Computed values

At the M08-SO level, CH4N2Se in No. 129 (at 1 GPa) shows a calculated energy gap of 6.79 eV. At the HSE06 level, AlInZn3Se6 in No. 146 (+3% equibiaxial strain in (0001)) shows a calculated energy gap of 2.14 eV. According to r²SCAN, MnPt5Sb in P4/mmm has a v_L (polycrystal) of 4.257 km s⁻¹, a polycrystalline transverse sound velocity of 2.122 km s⁻¹ and a Debye temperature Θ_D from the average sound velocity of 276.5 K. According to TASK, BiOF in No. 166 (lattice parameters set to HoOF values) has a calculated minimum direct energy gap of 4.731 eV. Experimentally, unstrained BiOF (P4/nmm) has a band gap of 3.4 eV. At the LDA level, C6H28N6S6Ge2 in No. 2 (remark: doubtful: the cell isn't fully relaxed) shows an average volume per atom of 9.5 A^3/atom. According to LDA, RbZnCoH6 in P312 has a harmonic mean of the directional hole effective masses of 1.649 m₀, a G_VRH of 19.21 GPa, a Hill Young's modulus E_H of 50.59 GPa, a C11 of 98.48 GPa and a C12 of 41.76 GPa. According to HSE06, GaScHf6N in No. 156 has a calculated energy gap of 0.00 eV. According to PBEsol+SOC, Pb3Fe2Mn in No. 65 has a DOS within ~0.2 eV of E_F of 0.790 states/eV per atom, a max. atomic spin moment m_s of 3.231 μ_B and a maximum absolute local orbital moment of 0.090 μ_B.